When cadmium(II) sulfide (CdS) (P3221, no. 154) is calculated with RPA@r2SCAN (remark: doubtful: it includes the strain energy of another functional's geometry), the E_form is -0.76 eV atom⁻¹. In experiments on CdS (hexagonal, P63mc), the formation enthalpy is -161.9 kJ/mol.

We ran SevenNet-0 (machine-learned potential) on SrRh3Zn2 (P6/mmm, no. 191) and found that its E_form is -0.40 eV atom⁻¹.

We ran DFT-PBEsol on Sc3NiAl3Si2 (P-62m, no. 189) and found that its E_form is -0.78 eV atom⁻¹.

We ran DFT-r2SCAN on YSc2InN4 (I4/mmm) and found that its E_form is -1.52 eV atom⁻¹.